With HSE06 on r2SCAN geometries, we obtain for an In atom (bonded to 5 O; 2.59 Å from the defect) at interstitial H (charge -1; as a hydroxyl; nearest metals Zn at 2.5 Å, In at 2.5 Å, In at 2.6 Å, Zn at 2.6 Å and In at 3.6 Å) in low-density a-InGaZnO4 (ρ = 5.24 g/cm³) (remark: such values missed their lab check, which had only other elements; a learned potential made the glass; metals trap two of the electrons, and in HSE06 such forms are almost never as stable as charge +1; includes a lasting rearrangement of the glass) a quadrupole coupling constant C_Q of ¹¹⁵In of 193 MHz.